Simulation summary

Calculations on the etch step (*O)Si(CH3)3 + H2O(g) → *OH + Si(CH3)3(OH)(g) (H2O breaking the last Si-O back bond) on hydroxylated α-cristobalite SiO₂(101) (4.9 OH/nm², single silanols) (1.63 nm² supercell) with r2SCAN+rVV10 yield a Si-O distance at the transition state (a bond that the reaction forms) of 1.90 Å, a O-H distance at the transition state (a bond that the reaction forms) of 1.52 Å, a scissile O–H bond length in the transition structure of 1.02 Å and a scissile Si–O bond length in the transition structure of 2.04 Å. Calculations on the reaction SiH4 → SiH3* + H* on amorphous HfO₂ surface bearing 6.7 OH groups per nm² (1.19 nm² surface unit cell) with r2SCAN+rVV10 (remark: one patch of a glass that a learned potential made; other bonds change too; the saddle covers only part of the step) yield a Si–O separation at the saddle point for the bond that forms of 1.70 Å, a H–Hf separation at the saddle point for the bond that forms of 1.98 Å, a dTS(Si–H) of the bond cleaved in the reaction of 1.92 Å and a lower bound on the imaginary frequency of the transition state of 383 1/cm.